DFT results

ordered Ba0.25Ca0.75Se(110) (P4/mmm, #123) (d_slab = 6.1 Å) was studied in rev-vdW-DF2, where its E_vac − E_VBM equals 4.50 eV.
Al3B2P4As(010) (Cm, #8) (d_slab = 3.6 Å) was studied in DFT-PBEsol, where its E_vac − E_VBM equals 5.58 eV.
Within optB88-vdW, the (11-20) surface of InAl3As2Sb2 (P3m1) (10.6 Å film) is found to have an E_vac − E_VBM of 5.01 eV.
Within DFT-PBEsol, the (11-20) surface of Sr2PtNiO6 (R-3) (5.6 Å film) is found to have an E_vac − E_VBM of 4.94 eV.
Within hybrid DFT (HSE06), HgGa4P4Se(11-20) (R3m, #160) (d_slab = 5.8 Å) is found to have an E_vac − E_VBM of 5.95 eV.
Within DFT-PBEsol, neutral antisite palladium on the chlorine sublattice in a sheet of PdCl2 (36-atom host supercell) (remark: doubtful) is found to have an E_vac − E_VBM of 5.97 eV.
Within hybrid DFT (HSE06), K4InBr5(001) (I4/m, #87) (d_slab = 6.5 Å) is found to have an E_vac − E_VBM of 5.68 eV.
Within hybrid DFT (HSE06), the (001) surface of VSnS4 (P21/c) (6.2 Å film) is found to have an E_vac − E_VBM of 6.08 eV.
Within DFT (r2SCAN), In2Ga3PSb4(11-20) (R3m, #160) (d_slab = 8.7 Å) is found to have an E_vac − E_VBM of 4.92 eV.
Within HSE06+D3, a freestanding sheet of YFBr2 (P63/mmc, #194) (2 monolayers) is found to have an E_vac − E_VBM of 8.35 eV.
The (100) surface of BaMgY2O5 (Immm) (3.8 Å film) was studied in HSE12, where its E_vac − E_VBM equals 5.34 eV.
Within DFT-PBEsol, a neutral tellurium vacancy defect (site 2 of 2) in a sheet of ordered MoSe1.6Te0.4 (30-atom host supercell) (remark: doubtful) is found to have an E_vac − E_VBM of 5.14 eV.
Within r2SCAN+D3(BJ), a freestanding sheet of Re2SSe2Te (P-1, #2) (2 monolayers) is found to have an E_vac − E_VBM of 5.20 eV.
A sheet of SnHgSe2 (R3m) (2 layers) was studied in rVV10 (remark: doubtful), where its E_vac − E_VBM equals 4.65 eV.
Within HISS, ordered GaP0.6As0.4(100) (Imm2, #44) (d_slab = 5.9 Å) is found to have an E_vac − E_VBM of 5.95 eV.
Within DFT-PBEsol, ordered Cd0.8Hg0.2Se(11-20) (R3m, #160) (d_slab = 6.5 Å) is found to have an E_vac − E_VBM of 5.54 eV.
The (100) surface of BaAgInP2 (C2/m) (12.9 Å film) was studied in DFT (r2SCAN), where its E_vac − E_VBM equals 3.60 eV.
SrIn2I4(100) (C2/m, #12) (d_slab = 18.2 Å) was studied in hybrid DFT (HSE06), where its E_vac − E_VBM equals 6.11 eV.
A freestanding sheet of CaMnCl6 (C2, #5) (2 monolayers) was studied in r2SCAN+rVV10, where its E_vac − E_VBM equals 8.13 eV.
Within DFT-PBEsol, rhombohedral BaCeO3(11-20) (R-3c, #167) (d_slab = 6.2 Å) is found to have an E_vac − E_VBM of 4.98 eV.
CsClF2(001) (Pnnm, #58) (d_slab = 9.7 Å) was studied in r2SCAN+D3(BJ)-ATM, where its E_vac − E_VBM equals 6.78 eV.
A thin (010)-oriented layer of Ge3O4 (≈12-Å-thick layer) was studied in DFT (r2SCAN), where its E_vac − E_VBM equals 6.04 eV.
Within DFT (LDA), a sheet of ScI3 (R-3) (1 layer) is found to have an E_vac − E_VBM of 6.49 eV.
CsGaBr4(100) (Pnma, #62) (d_slab = 12.2 Å) was studied in hybrid DFT (HSE06), where its E_vac − E_VBM equals 7.64 eV.